* WSiC2 (space group P63mc): AM05 (remark: doubtful: it includes the strain energy of another functional's geometry) heat of formation 0.32 eV atom⁻¹
* Ni4InSb (space group C2/m): SOGGA11 heat of formation -0.10 eV atom⁻¹
* PSeCl (space group No. 11): LDA heat of formation -0.40 eV atom⁻¹
* Sr$_2$CuIrIn$_4$ (space group No. 38): r²SCAN heat of formation -0.46 eV atom⁻¹
* TaNi2Al (space group Fm-3m): PBEsol heat of formation -0.47 eV atom⁻¹
* strontium lutetium oxide (space group No. 227): MACE-MPA-0 (machine-learned potential) heat of formation -3.58 eV atom⁻¹
* ordered BaGa$_{0.5}$Al$_{0.5}$ (space group No. 160): PBEsol heat of formation -0.31 eV atom⁻¹
* Sc$_2$TiZn (space group No. 123): BLYP (remark: doubtful: it includes the strain energy of another functional's geometry) heat of formation -0.15 eV atom⁻¹
* MgPd$_2$Ga (space group No. 123): HSE06 (remark: doubtful: it relaxed to a cell whose proportions differ from the given one's by over 8%) heat of formation -0.87 eV atom⁻¹
* Zn2Cd4SeTe5 (space group P3m1): r²SCAN heat of formation -0.58 eV atom⁻¹
* Cs$_2$AcLaSe$_4$ (space group No. 10): rev-vdW-DF2 heat of formation -1.84 eV atom⁻¹
* CaZn$_3$Ge (space group No. 107): PBEsol heat of formation -0.35 eV atom⁻¹
* AgTaNb$_2$W$_4$ (space group No. 12): PET-OMat-S (machine-learned potential) heat of formation 0.22 eV atom⁻¹
* Mg2LaAs2 (space group P-3m1): MS-PBEl heat of formation -0.98 eV atom⁻¹
* ordered Sr$_{0.75}$Ca$_{0.25}$O (space group No. 65): MACE-MPA-0+D3(BJ) (machine-learned potential) heat of formation -3.03 eV atom⁻¹
* MgAgBi (space group No. 186): SevenNet-0 (machine-learned potential) heat of formation -0.09 eV atom⁻¹